DFT results

Compound, Symmetry, Method, Result
CaPtSn, "Pnma, orthorhombic", r2SCAN, square root of the per-axis mean-square displacement (MSD) of Ca at 298 K 0.099 Å; square root of the per-axis mean-square displacement (MSD) of Pt at 298 K 0.092 Å; square root of the per-axis mean-square displacement (MSD) of Sn at 298 K 0.087 Å
SrSb2O6, P63/mcm, r2SCAN, square root of the per-axis mean-square displacement (MSD) of Sr at 298 K 0.085 Å; square root of the per-axis mean-square displacement (MSD) of Sb at 298 K 0.067 Å; square root of the per-axis mean-square displacement (MSD) of O at 298 K 0.088 Å
Sr2Ca2P2O, "I4/mmm, tetragonal", r2SCAN, square root of the per-axis mean-square displacement (MSD) of Sr at 298 K 0.102 Å; square root of the per-axis mean-square displacement (MSD) of Ca at 298 K 0.095 Å; square root of the per-axis mean-square displacement (MSD) of P at 298 K 0.090 Å; square root of the per-axis mean-square displacement (MSD) of O at 298 K 0.089 Å
cubic spinel CoFe2O4, -, r2SCAN+U, square root of the per-axis mean-square displacement (MSD) of Co at 298 K 0.070 Å; square root of the per-axis mean-square displacement (MSD) of Fe at 298 K 0.068 Å; square root of the per-axis mean-square displacement (MSD) of O at 298 K 0.071 Å
NaLi2Sb, "Fm-3m, cubic", r2SCAN, square root of the per-axis mean-square displacement (MSD) of Na at 298 K 0.152 Å; square root of the per-axis mean-square displacement (MSD) of Li at 298 K 0.145 Å; square root of the per-axis mean-square displacement (MSD) of Sb at 298 K 0.099 Å
La2Rh3Sn5, "Ibam, orthorhombic", r2SCAN, square root of the per-axis mean-square displacement (MSD) of La at 298 K 0.093 Å; square root of the per-axis mean-square displacement (MSD) of Rh at 298 K 0.091 Å; square root of the per-axis mean-square displacement (MSD) of Sn at 298 K 0.087 Å
Ca2Mg2As2O, "I4/mmm, tetragonal", r2SCAN, square root of the per-axis mean-square displacement (MSD) of Ca at 298 K 0.087 Å; square root of the per-axis mean-square displacement (MSD) of Mg at 298 K 0.091 Å; square root of the per-axis mean-square displacement (MSD) of As at 298 K 0.078 Å; square root of the per-axis mean-square displacement (MSD) of O at 298 K 0.080 Å
AgCu2PS4, "I-42m, tetragonal", r2SCAN, square root of the per-axis mean-square displacement (MSD) of Ag at 298 K 0.158 Å; square root of the per-axis mean-square displacement (MSD) of Cu at 298 K 0.133 Å; square root of the per-axis mean-square displacement (MSD) of P at 298 K 0.084 Å; square root of the per-axis mean-square displacement (MSD) of S at 298 K 0.103 Å
BaSrZn2O2Te2, P3m1, r2SCAN, square root of the per-axis mean-square displacement (MSD) of Ba at 298 K 0.102 Å; square root of the per-axis mean-square displacement (MSD) of Sr at 298 K 0.101 Å; square root of the per-axis mean-square displacement (MSD) of Zn at 298 K 0.113 Å; square root of the per-axis mean-square displacement (MSD) of O at 298 K 0.108 Å; square root of the per-axis mean-square displacement (MSD) of Te at 298 K 0.101 Å
purple plague (AuAl2), Fm-3m, r2SCAN, square root of the per-axis mean-square displacement (MSD) of Au at 298 K 0.077 Å; square root of the per-axis mean-square displacement (MSD) of Al at 298 K 0.085 Å
clinocervantite (SbO2), -, r2SCAN, square root of the per-axis mean-square displacement (MSD) of Sb at 298 K 0.065 Å; square root of the per-axis mean-square displacement (MSD) of O at 298 K 0.080 Å
LiSr2Fe2N3, "C2/c, monoclinic", r2SCAN, square root of the per-axis mean-square displacement (MSD) of Li at 298 K 0.116 Å; square root of the per-axis mean-square displacement (MSD) of Sr at 298 K 0.084 Å; square root of the per-axis mean-square displacement (MSD) of Fe at 298 K 0.076 Å; square root of the per-axis mean-square displacement (MSD) of N at 298 K 0.090 Å